the reaction MoOCl4* → MoOCl3* + Cl* on Mo(110) precovered with 14.3 Al per nm², 1.12 nm² cell
functional: harmonic transition-state theory on RPBE//rev-vdW-DF2
remark: it may split as it lands; may be too fast, as any rise to the separated fragments isn't counted
log10 of the forward rate constant in s⁻¹ (200 °C): 9.6
log10 of the forward rate constant in s⁻¹ (300 °C): 10.1
log10 of the forward rate constant in s⁻¹ (400 °C): 10.4

reaction Ir(acac)3* → Ir(acac)2* + acac* on Ir(211) predosed with 1.1 acac per nm², 1.82 nm² cell, acac: acetylacetonate
functional: harmonic transition-state theory on r2SCAN+rVV10//rev-vdW-DF2
remark: the same calculation in rev-vdW-DF2 missed its lab check on clean surfaces' barriers; DFT didn't follow the whole path; may be too fast, as any rise to the separated fragments isn't counted
log10 of the forward rate constant in s⁻¹ (200 °C): -0.2
log10 of the forward rate constant in s⁻¹ (300 °C): 2.1
log10 of the forward rate constant in s⁻¹ (400 °C): 3.8

fluorine transfer from adsorbed Al(CH$_{3}$CH(CH$_{2}$)CH$_{3}$)F to the Al-terminated NiAl(100) surface leaving adsorbed Al(CH$_{3}$CH(CH$_{2}$)CH$_{3}$)
functional: harmonic transition-state theory on r2SCAN+rVV10//rev-vdW-DF2
remark: the same calculation in rev-vdW-DF2 missed its lab check on barriers
log10 of the forward rate constant in s⁻¹ (200 °C): 7.3
log10 of the forward rate constant in s⁻¹ (300 °C): 8.3
log10 of the forward rate constant in s⁻¹ (400 °C): 8.9
log10 of the backward rate constant in s⁻¹ (300 °C, per site at unit coverages): 4.9

reaction Hf(NH$_{2}$)F$_{3}$* + H* → Hf(NH$_{2}$)F$_{2}$* + HF* on the Hf/N-terminated HfN(100) surface
functional: harmonic transition-state theory on RPBE//rev-vdW-DF2
remark: a lower path, on which other bonds change too, may exist; freeing the products takes more than this barrier; a much lower path may exist; the saddle is mainly another motion than the bond's breaking; a reactant or product has no intact minimum
log10 of the forward rate constant in s⁻¹ (200 °C, per site at unit coverages): -17.6
log10 of the forward rate constant in s⁻¹ (300 °C, per site at unit coverages): -12.0
log10 of the forward rate constant in s⁻¹ (400 °C, per site at unit coverages): -8.1

reaction Mo(N(CH3)2)4* → Mo(N(CH3)2)3* + N(CH3)2* on Si-terminated tetragonal MoSi2(112) precovered with 4.8 I per nm², slab cell with a surface area of 1.65 nm²
functional: harmonic transition-state theory on r2SCAN+rVV10//rev-vdW-DF2
remark: the same calculation in rev-vdW-DF2 missed its lab check on clean surfaces' barriers; includes a transfer of charge that depends on the cell, and is probably overstated; the surface itself rearranges; the layer rearranges into a higher form than its reference, and a lower one may exist; only an estimate, as no saddle converged; may be too fast, as any rise to the separated fragments isn't counted
log10 of the forward rate constant in s⁻¹ (200 °C): -4.9
log10 of the forward rate constant in s⁻¹ (300 °C): -2.2
log10 of the forward rate constant in s⁻¹ (400 °C): -0.4

TiCl$_{4}$* + Al* → TiCl$_{3}$* + AlCl* step on Al-terminated Al$_{3}$Ti(110) bearing an Al precoverage of 17.1 atoms per nm², slab cell with a surface area of 1.4 nm²
functional: harmonic transition-state theory on rev-vdW-DF2
remark: this method missed its lab check on clean surfaces' barriers; includes a transfer of charge that depends on the cell, and is probably overstated; the surface itself rearranges; the layer rearranges into a higher form than its reference, and a lower one may exist; the path may rise further; only an estimate, as no saddle converged; may be too fast, as any rise to the separated fragments isn't counted
log10 of the forward rate constant in s⁻¹ (200 °C, per site at unit coverages): 9.9
log10 of the forward rate constant in s⁻¹ (300 °C, per site at unit coverages): 10.4
log10 of the forward rate constant in s⁻¹ (400 °C, per site at unit coverages): 10.7

elementary step ZrI$_{4}$* → ZrI$_{3}$* + I* on D0₂₃-type ZrAl$_{3}$(110) with Al termination
functional: harmonic transition-state theory on rev-vdW-DF2
remark: this method missed its lab check on barriers
log10 of the forward rate constant in s⁻¹ (200 °C): 6.8
log10 of the forward rate constant in s⁻¹ (300 °C): 7.9
log10 of the forward rate constant in s⁻¹ (400 °C): 8.6
log10 of the backward rate constant in s⁻¹ (300 °C, per site at unit coverages): 7.8
log10 of the reaction probability per collision from the gas (300 °C): 0.0

the reaction AlH2(N(CH3)3)* → AlH(N(CH3)3)* + H* on Al/Cu-terminated θ-CuAl2(101)
functional: harmonic transition-state theory on RPBE//rev-vdW-DF2
log10 of the forward rate constant in s⁻¹ (200 °C): 11.1
log10 of the forward rate constant in s⁻¹ (300 °C): 11.4
log10 of the forward rate constant in s⁻¹ (400 °C): 11.7
log10 of the backward rate constant in s⁻¹ (300 °C, per site at unit coverages): 9.6

CH$_{3}$CH$_{2}$I* → CH$_{3}$CHI* + H* on Ru(0001) precovered with 2.0 CH$_{2}$CHCHCH$_{2}$/nm², slab cell with a surface area of 1.02 nm²
functional: harmonic transition-state theory on rev-vdW-DF2
remark: this method missed its lab check on clean surfaces' barriers; only an estimate, as no saddle converged; further bonds break past the saddle
log10 of the forward rate constant in s⁻¹ (200 °C): -0.7
log10 of the forward rate constant in s⁻¹ (300 °C): 1.7
log10 of the forward rate constant in s⁻¹ (400 °C): 3.4

the reaction Ni(iPr-amd)2* → Ni(iPr-amd)* + iPr-amd* on Ni/Si-terminated NiSi(111) precovered with 2.6 Si per nm², 1.54 nm² cell, iPr-amd: N,N'-diisopropylacetamidinate
functional: harmonic transition-state theory on rev-vdW-DF2
remark: this method missed its lab check on clean surfaces' barriers; the surface itself rearranges; the layer rearranges into a higher form than its reference, and a lower one may exist; the path may rise further; only an estimate, as no saddle converged; may be too fast, as any rise to the separated fragments isn't counted
log10 of the forward rate constant in s⁻¹ (200 °C): -3.4
log10 of the forward rate constant in s⁻¹ (300 °C): -0.4
log10 of the forward rate constant in s⁻¹ (400 °C): 1.7

reaction Ru(acac)2(CO)2* → Ru(CH3C(O)CC(CH3)O)(acac)(CO)2* + H* on Al-terminated RuAl(100) precovered with 1.9 CH3CH(CH2)CH3 per nm², 1.61 nm² cell, acac: acetylacetonate
functional: harmonic transition-state theory on rev-vdW-DF2
remark: this method missed its lab check on clean surfaces' barriers; may be too fast, as any rise to the separated fragments isn't counted
log10 of the forward rate constant in s⁻¹ (200 °C): 2.9
log10 of the forward rate constant in s⁻¹ (300 °C): 4.6
log10 of the forward rate constant in s⁻¹ (400 °C): 5.8

splitting of surface-bound Si$_{2}$H$_{6}$ into adsorbed SiH$_{3}$SiH$_{2}$ and one hydrogen adatom on the silicon-terminated (10$\bar{1}$2) face of TaSi$_{2}$ precovered with 6.5 iodine atoms per square nanometer, slab cell with a surface area of 1.53 nm²
functional: harmonic transition-state theory on rev-vdW-DF2
remark: this method missed its lab check on clean surfaces' barriers; the surface itself rearranges; an adsorbed state may be short-lived; the layer rearranges into a higher form than its reference, and a lower one may exist; the search may have missed a lower arrangement of the layer
log10 of the forward rate constant in s⁻¹ (200 °C): -1.7
log10 of the forward rate constant in s⁻¹ (300 °C): 0.4
log10 of the forward rate constant in s⁻¹ (400 °C): 1.8
log10 of the backward rate constant in s⁻¹ (300 °C, per site at unit coverages): 9.2